BaSrPd2Ga2 (P-3m1), Sn substituting for Ga, 1 in 8 / DFT (LDA) / average DOS within approximately ±0.4 eV of the Fermi level: 0.720 states/eV per atom
cubic ScMn3S4 (scandium manganese sulfide) (Pm-3m) / DFT-PBEsol (remark: not the ground state) / mean atomic volume: 16.1 Å3/atom
orthorhombic TaSi3C4 (Amm2), substitutional Sc impurity at the Ta site, 1 in 4 / hybrid DFT (HSE06) (remark: doubtful: it includes the strain energy of another functional's geometry) / energy of substitution: -1.55 eV
triclinic BaSiTe3 (P-1), (100) surface plane, 11.3 Å film / DFT (r2SCAN) / E_vac − E_CBM: 3.44 eV
trigonal SnSi3C2Ge2 (P3m1), substitutional Al impurity at the Si site (next to 3 C and 1 Ge), 1 in 12 / SevenNet-0 (machine-learned potential) / energy of substitution: -0.75 eV
ZrTiTe4 (P2/m), Co substituting for Ti, 1 in 4 / r2SCAN+rVV10 / energy of substitution: 2.86 eV
full-Heusler TiRu2Ge, (110) surface plane, 6.4 Å film / hybrid DFT (HSE06) / work function Φ: 4.31 eV
cubic Mg2Sc6N (magnesium scandium nitride) (Fm-3m) / DFT (LDA) / average DOS within approximately ±0.2 eV of the Fermi level: 1.229 states/eV per atom